{"compound": "hexagonal La2O3", "space_group": "P-3m1, No. 164", "system": "H_i–H_i complex, charge -1, spin 1/2, about C2 symmetry, nucleus: La with 7 O at 2.35 to 2.74 Å, 4.8 Å from the atom with the most spin, mean of 2 alike", "method": "PBEsol on HSE06 geometries", "remark": "this charge is never the stable one; the isotropic part lacks core polarization", "A_iso(¹³⁹La) [MHz]": 26.4, "b(¹³⁹La) (A∥ = a_iso + 2b) [MHz]": 4.80}